Computed values

Q: What does LDA give for Ba2CaNbS6 (space group C2/m)?
A: The electronic DOS in a window of about ±0.2 eV centered on the Fermi energy is 0.816 states/eV per atom.

Task: estimate the r2SCAN result for Ge₇Pb (space group R3).
Answer: electronic DOS in a window of about ±0.2 eV centered on the Fermi energy 0.239 states/eV per atom

Q: What does LDA give for SbSeO (space group I4/mmm) (on the lattice of SbSO)?
A: The electronic DOS in a window of about ±0.2 eV centered on the Fermi energy is 0.132 states/eV per atom.

Q: What does PBEsol give for AsCu₄ (space group I4/m) (uniaxially strained by +1.2% along [110])?
A: The electronic DOS in a window of about ±0.2 eV centered on the Fermi energy is 0.301 states/eV per atom, the strain energy is 0.566 meV atom⁻¹ and the axial stress under uniaxial loading (tensile positive) is 1.150 GPa.

Q: What does PBEsol give for BaSr₃Zn₂ (space group P4mm) (uniaxially strained by +1% along [001])?
A: The electronic DOS in a window of about ±0.2 eV centered on the Fermi energy is 0.814 states/eV per atom, the strain energy is 0.378 meV atom⁻¹ and the axial stress under uniaxial loading (tensile positive) is 0.305 GPa.

Task: estimate the AM05 result for NbPt₂Zn₃ (space group P4/mmm).
Answer: electronic DOS in a window of about ±0.2 eV centered on the Fermi energy 0.325 states/eV per atom

Q: What does HSE12 give for NiTe₄V₂ (space group C2/m)?
A: The electronic DOS in a window of about ±0.2 eV centered on the Fermi energy is 0.304 states/eV per atom.

Q: What does PBEsol give for NbCu (space group P2/m)?
A: The electronic DOS in a window of about ±0.2 eV centered on the Fermi energy is 0.858 states/eV per atom.

Q: What does MS2 give for C₅MoSi₃Ti (space group P3m1) (under biaxial strain of +2% in the (0001) plane, other dimensions fixed)?
A: The electronic DOS in a window of about ±0.2 eV centered on the Fermi energy is 0.307 states/eV per atom.

Task: estimate the PBEsol result for C₃GeSi₄ (space group P-43m) (pressurized to 1.5 GPa).
Answer: electronic DOS in a window of about ±0.2 eV centered on the Fermi energy 0.145 states/eV per atom

Task: estimate the AM05 result for CCuNb₂S₂ (space group P3m1) (pressurized to 7.5 GPa).
Answer: electronic DOS in a window of about ±0.2 eV centered on the Fermi energy 0.275 states/eV per atom

Task: estimate the r2SCAN result for AlLa₂Mg (space group Fm-3m) (same cell size and shape as MgY₂Al).
Answer: electronic DOS in a window of about ±0.2 eV centered on the Fermi energy 0.665 states/eV per atom and average band velocity magnitude at EF 3.416 10⁵ m/s

Q: What does PBEsol give for ScPo (space group P63/mmc) (remark: doubtful: it relaxed to a cell whose proportions differ from the given one's by over 8%)?
A: The electronic DOS in a window of about ±0.2 eV centered on the Fermi energy is 0.891 states/eV per atom and the average band velocity magnitude at EF is 2.711 10⁵ m/s.

Q: What does r2SCAN+D3(BJ) give for Nb₂S₂Se₄Sn (space group P3m1)?
A: The electronic DOS in a window of about ±0.2 eV centered on the Fermi energy is 0.486 states/eV per atom.

Task: estimate the HSE12s result for ZnY3N (space group Pmmm).
Answer: electronic DOS in a window of about ±0.2 eV centered on the Fermi energy 0.521 states/eV per atom

Q: What does r2SCAN-L give for Ag₂GeLaSi (space group I4mm) (-1.2% biaxial strain parallel to (001))?
A: The electronic DOS in a window of about ±0.2 eV centered on the Fermi energy is 0.244 states/eV per atom, the strain energy is 2.974 meV atom⁻¹ and the avg. in-plane stress (+ = tension) is -1.897 GPa.